When the band of the rock of CH3 bonded to O (2 modes per cell) at the reacting site after the step O-H* + Hf(MeCp)2Me(OMe) → O-Hf(MeCp)Me(OMe)* + MeCpH on α-cristobalite SiO$_{2}$(101) surface with 4.9 single silanol groups per nm² (1.6 nm² per periodic cell) is calculated with DFT (PBEsol) (remark: such values missed their lab check in r2SCAN+rVV10; the product may have lower forms), the mean harmonic wavenumber weighted by IR intensity is 1144 cm^-1.